formula; space group; system; method; height above the unrelaxed terrace [Å]; shortest Ag-Cu distance [Å]
Cu; Fm-3m; solute Ag on the (111) surface, unreconstructed, with the A step (close-packed, with a square microfacet), on the vicinal (557) surface with terraces 12.4 Å wide, one Ag per 7.6 Å of step, with Ag as an adatom on the terrace, in an hcp hollow; PBEsol; 2.01; 2.53